monoclinic K$_6$Na$_6$BiSb$_3$ (space group Cm, No. 8)
functional: GGA-PBEsol
remark: doubtful: the gap is so narrow that the bands may be inverted
hole mass (harmonic mean over directions): 0.307 m_e

orthorhombic Pb$_2$Mg$_6$Se$_4$Te$_3$S (space group Fmm2, No. 42), ε$_{biax}$ = -2% in the (001) plane
functional: GGA-PBEsol
remark: doubtful
hole mass (harmonic mean over directions): 1.901 m_e